Calculated properties

compound	symmetry	system	theory	result
Cr3N	P6322, #182	-1.5% biaxial strain in the (0001) plane	hybrid DFT (HSE06)	calculated band gap Eg 0.00 eV
GaNaAs	C2/m, #12	-2% biaxial strain in the (001) plane	B3LYP	cell volume per atom 23.8 Å3/atom
Cd2Zn2OTe3	C2, #5	-	DFT-PBEsol	ΔHf -0.52 eV/atom
MgSnN2 (magnesium tin nitride)	I-42d, #122	-2% uniaxial strain along [100]	PBEsol on HSE06 bands + SOC	electron mobility averaged over all directions at 300 K 990.0 cm²/Vs; μe along the stress axis at 300 K 998.9 cm²/Vs; mean transverse electron mobility (⊥ to the loading axis, 300 K) 985.6 cm²/Vs
PbHgCa2	Fm-3m, #225	-	TPSS	ΔHf -0.61 eV/atom
HgMgS2	C2/m, #12	on the lattice of MgHgSe2	DFT (r2SCAN)	calculated lowest direct bandgap 2.143 eV
Sc3Ni2Zn	P4/mmm	-	DFT (r2SCAN)	cell volume per atom 16.5 Å3/atom
Sn2Ge3	C2/m, #12	-	r²SCAN+rVV10	ΔHf 0.04 eV/atom